Computed values

We ran r²SCAN+rVV10 on C2H2 on a β-Si3N4(0001) substrate with NH2 and NH areal densities of 6.0 and 6.0 nm⁻², respectively (molecular adsorption, coverage 0.67 nm⁻²) and found that its shortest non-bonded adsorbate H to surface N distance is 2.49 Å, its largest C-H bond length change, adsorbed minus free molecule is 0.006 Å and its largest change in d(C–C) from the free to the adsorbed molecule is 0.002 Å.